Computed values

NaCuTiS3 [Cmcm] by r2SCAN+rVV10 → V/N 18 Å³/atom
CsZnSb [P2$_{1}$/c] by r2SCAN meta-GGA → magnetic moment per atom 0.0 μB per atom
K$_{3}$CdAsTe [Pmc2$_{1}$] by r2SCAN meta-GGA → crystal density 3.48 g/cm^3, signed distance to the hull of all other phases (positive above) 101 meV atom⁻¹, energy of cohesion 2.25 eV/atom
BaCuAs [P6$_{3}$/mmc] by r2SCAN+rVV10 → enthalpy of formation -0.9 eV/atom